DFT results

We ran HSE06-D3(BJ)//r2SCAN+rVV10 on the etch step *AlF2 + *N + HF(g) + H2O(g) → *AlF2-F + *N-H + H2O(g) (HF splitting its H-F bond over AlF2 and N, with H2O as the proton's relay) on AlN(0001) slab at 75 % F coverage, counted per top-layer Al (1.00 nm² cell) (remark: not checked against measurements; a barrierless path may exist; a higher saddle may lie on the way; a lower path may exist; other bonds change too; the polar slab has an unscreened field; the product isn't quite the equation's; the saddle covers only a later part of the step; the saddle covers only part of the step) and found that its reverse activation barrier with respect to the adsorbed final state is 1.03 eV.

When the reaction O-H* + SiH(NMe2)3 → O-SiH(NMe2)2* + HNMe2 (first ligand exchange) on amorphous SiO2 surface with an OH density of 4.1 nm⁻² (1.45 nm² cell) is calculated with r2SCAN+rVV10 (remark: this method missed its lab check on barriers; a higher saddle may lie on the way; a lower path may exist; one patch of a glass that a learned potential made; the saddle covers only a later part of the step; the saddle covers only part of the step), the Eb,rev referenced to the adsorbed products is 0.58 eV.

We ran HSE06 on vacant O site near the boundary between Al2O3 and GaN(0001) (1.7 Å into the amorphous Al2O3 from interface 2, the N face, (000-1), of GaN against Al2O3, total charge +1, reaction: H in the O vacancy → the vacancy + H on a nearby anion) (remark: one path at one site in one model; an end point may not be fully relaxed; more than one step, with one saddle converged; the path dips below its end; not checked against measurements) and found that its reverse barrier is 0.36 eV.

When an O vacancy near the interface of monoclinic HfO2(001) on amorphous SiO2 (0.5 Å into the monoclinic HfO2 from interface 2, total charge 0, reaction: the O vacancy + H2 → 2 H on its cations) is calculated with HSE06 (remark: one path at one site in one model; not checked against measurements), the reverse barrier is 2.41 eV.

When Si dangling bond back-bonded to two Si and one O near the HfSiO4/Si(001) interface (0.7 Å into the Si from interface 1, the upper (001) face of Si against HfSiO4, total charge 0, reaction: Si-H → H in one of that atom's back bonds) is calculated with HSE06 (remark: one path at one site in one model; the end is hardly a minimum; this method missed its lab check), the reverse barrier is 0.02 eV and the reaction energy, ΔE is 2.02 eV.

When the ligand transfer F* + B(OCH3)3 → OCH3* + BF(OCH3)2, which hands OCH3 to a top La atom (originally bonded to 9 F) on LaF3(0001) (1.33 nm² cell) is calculated with HSE06-D3(BJ)//r2SCAN+rVV10 (remark: r2SCAN+rVV10 missed its lab check on barriers; a higher saddle may lie on the way; a lower path may exist; the saddle covers only a later part of the step; the saddle covers only part of the step), the reverse barrier height referenced to the adsorbed products is 0.87 eV.

We ran r2SCAN+rVV10 on the reaction SiH4(g) + H* → SiH3* + H2(g) (exchange with a surface group; the molecule's Si atom gives one of its own H atoms to the leaving group, and takes the surface's) at a surface C atom at a step's edge on H-covered 4H-SiC(0001) with bilayer steps (2.62 nm² cell) (remark: not checked against measurements; a higher saddle may lie on the way; the saddle covers only a later part of the step; the saddle covers only part of the step) and found that its Eb,rev referenced to the adsorbed products is 2.73 eV.

When the etch step *InCl + Cl2(g) → *InCl-Cl + Cl (on 1 P), where Cl is shared with In (Cl2 splitting its Cl-Cl bond; once the site has reacted with 1 Cl2) on bare InP(110) surface (1.47 nm² cell) is calculated with HSE06-D3(BJ)//r2SCAN+rVV10 (remark: not checked against measurements; a barrierless path may exist; a higher saddle may lie on the way; a lower path may exist; the saddle covers only a later part of the step; the saddle covers only part of the step), the reverse barrier is 0.01 eV.

We ran HISS on a dangling bond of Si3≡Si• type near the Si(001)/Al2O3 interface (0.9 Å into the Si from interface 1, the upper (001) face of Si against Al2O3, total charge -1, reaction: Si-H + H in a bond of the channel → bare Si + H2) (remark: one path at one site in one model; the atom ends bonded to another, not bare; the bonds that change differ from those named; the products have a lower arrangement; the same calculation in HSE06 missed its lab check) and found that its reverse barrier is 1.29 eV and its reaction energy, ΔE is 1.03 eV.

When the etch step *GaCl + HCl(g) → *GaCl-Cl + H (on 1 As), where Cl is shared with Ga (HCl splitting its H-Cl bond; once the site has reacted with 1 HCl) on bare (110) surface of GaAs (1.35 nm² cell) is calculated with rev-vdW-DF2//r2SCAN+rVV10 (remark: not checked against measurements; a barrierless path may exist; a higher saddle may lie on the way; a lower path may exist; the molecule first splits at other atoms; the saddle covers only a later part of the step; the saddle covers only part of the step), the reverse barrier is 0.12 eV.

When an interfacial Si dangling bond (O₂Si back-bonds) at the Si(111)/SiO2 interface (1.4 Å into the amorphous SiO2 from interface 1, total charge 0, reaction: Si• + HCl → Si-Cl + H) is calculated with HISS (remark: one path at one site in one model; the released atom ends up bonded, not free; an end point may not be fully relaxed; more than one step, with one saddle converged; not checked against measurements), the reverse barrier is 1.68 eV.

We ran HSE06+D3(BJ) on an O vacancy near the a-SiO2/monolayer-MoS2 interface (3.2 Å into the amorphous SiO2 from interface 1, total charge +1, reaction: Si-H-Si → Si-Si + H on a nearby anion) (remark: one path at one site in one model; the products have a lower arrangement; not checked against measurements) and found that its reverse barrier is 1.84 eV and its reaction energy, ΔE is 0.38 eV.

When the etch step CF4(g) → CF3 (on 1 O and 1 Ti) + F (on 1 Ti), with the surface's Ti-O parted (CF4 breaking its C-F bond) on bare anatase TiO2(001) (1.28 nm² cell) is calculated with r2SCAN+rVV10 (remark: not checked against measurements; a higher saddle may lie on the way; the saddle covers only a later part of the step; the saddle covers only part of the step; the surface is metastable, as it has a lower form), the reverse barrier is 4.07 eV.

We ran rev-vdW-DF2//r2SCAN+rVV10 on the etch step (*Si)2(*SiH)Si• + Cl2(g) → (*Si)2(*SiH)SiCl + Cl(g) (the dangling bond taking Cl from Cl2) on Si(100)-(2×1), with one H on each dimer atom (1.18 nm² cell) (remark: r2SCAN+rVV10 missed its lab check on barriers; other bonds change too; semilocal DFT tends to lower or remove radicals' barriers) and found that its reverse activation barrier with respect to the adsorbed final state is 3.01 eV and its overall activation barrier including desorption (largest uphill energy difference from any state to a later one) is 1.87 eV.

When the reaction H* + H* → H2(g) (recombinative desorption) at two neighbouring top atoms (Ga-H and Ga-H) on H-covered GaN(0001), with one Mg atom in the nearest like top site that isn't bonded to the site (H on three top atoms in four, 1.05 nm² cell) is calculated with r2SCAN+rVV10 (remark: this method missed its lab check on barriers; a higher saddle may lie on the way; other bonds change too; the saddle covers only a later part of the step; the saddle covers only part of the step; the surface rearranged as it relaxed), the Eb,rev referenced to the adsorbed products is 0.80 eV.

We ran HISS on a Ge dangling bond bonded to two Si atoms and one Ge atom near the interface between SiO2 and fully relaxed Si0.25Ge0.75(001) (0.9 Å into the Si0.25Ge0.75 from interface 1, total charge 0, reaction: Ge-H + H2O → Ge-OH + H2) (remark: one path at one site in one model; the products have a lower arrangement; not checked against measurements) and found that its reverse barrier is 1.17 eV.

When oxygen vacancy near the a-La2O3/a-HfO2 interface (0.5 Å into the amorphous La2O3 from interface 1, total charge 0, reaction: the O vacancy + H2 → 2 H on its cations) is calculated with r2SCAN+rVV10 (remark: one path at one site in one model; the H2 is bound to the site; a doubtful saddle; no saddle lies above both ends; not checked against measurements), the reverse barrier is 2.37 eV.

We ran HISS on a •Ge≡Si3 dangling-bond center close to the SiO2/relaxed Si0.75Ge0.25(001) interface (0.5 Å into the Si0.75Ge0.25 from interface 2, total charge 0, reaction: Ge• + H2O → Ge-OH + H) (remark: one path at one site in one model; the released atom ends up bonded, not free; the products have a lower arrangement; not checked against measurements) and found that its reverse barrier is 0.64 eV and its reaction energy, ΔE is 1.44 eV.

When an O vacancy near the a-Al2O3/SnO(001) interface (1.7 Å into the amorphous Al2O3 from interface 1, total charge +1, reaction: H in the O vacancy → the vacancy + H on a nearby anion) is calculated with HISS (remark: one path at one site in one model; the products have a lower arrangement; not checked against measurements), the reverse barrier is 0.58 eV and the reaction energy, ΔE is 1.89 eV.

We ran rev-vdW-DF2//r2SCAN+rVV10 on the reaction N-H* + N-Si(NH2)3* → (N)2Si(NH2)2* + NH3 (condensation; following N-H* + SiCl4 → N-SiCl3* + HCl and then N-SiCl3* + NH3 → N-SiCl2(NH2)* + HCl and then N-SiCl2(NH2)* + NH3 → N-SiCl(NH2)2* + HCl and then N-SiCl(NH2)2* + NH3 → N-Si(NH2)3* + HCl; the grafted Si is bonded to one NH of the surface) on β-Si3N4(0001) surface with 6.0 NH2/nm² and 6.0 NH/nm² (1.50 nm² cell) (remark: not checked against measurements; a higher saddle may lie on the way; the by-product is still bonded) and found that its reverse activation barrier Ea,r with respect to the adsorbed products is 0.39 eV.

We ran r2SCAN+rVV10 on the etch step *SbH2 + *SbH → *Sb + SbH3(g) (SbH3 forming from SbH2 and a neighbouring SbH; once the site has reacted with 3 HCl) on bare (110) surface of GaSb (1.58 nm² cell) (remark: not checked against measurements; other bonds change too; the initial surface may have a lower form; the path doesn't form the gaseous product) and found that its reverse activation barrier with respect to the adsorbed final state is 0.34 eV.

When oxygen vacancy near the a-ZrO2/a-Al2O3 interface (5.2 Å into the amorphous Al2O3 from interface 1, total charge +2, reaction: H in the O vacancy + H on a nearby anion → the vacancy + H2) is calculated with r2SCAN (remark: one path at one site in one model; the end was held apart, and is no minimum; the end differs between HSE06 and r2SCAN; not checked against measurements), the reverse barrier is 0.10 eV and the reaction energy, ΔE is 0.73 eV.

We ran RPBE//r2SCAN+rVV10 on the etch step Cl(g) → Cl (on its neighbour Si), with none of the surface's bonds parted (the first reaction of Cl• near the Si-Si back bond of (*GeCl)(*Si)2SiCl) on Si0.5Ge0.5(100)-(2×1) surface, each dimer atom capped by one Cl (near the site: one Si atom starts bonded to Si at 2.35, Ge at 2.38, Ge at 2.40, Ge at 2.40 Å, 1.22 nm² cell) (remark: r2SCAN+rVV10 missed its lab check on barriers; another bond may react more easily; its electronic state is in doubt; one random arrangement of the alloy; semilocal DFT tends to lower or remove radicals' barriers; the etchant has already bound at the start; the saddle covers only part of the step; the saddle may be that of another motion) and found that its reverse barrier is 0.21 eV.

We ran HISS on an unsaturated bond on a Si atom bonded to three C atoms, close to the interface of SiO2 on 4H-SiC(1-100) (0.2 Å into the 4H-SiC from interface 1, total charge 0, reaction: Si• + H2O → Si-OH + H) (remark: one path at one site in one model; the products have a lower arrangement; not checked against measurements) and found that its reverse barrier is 0.88 eV and its reaction energy, ΔE is 0.52 eV.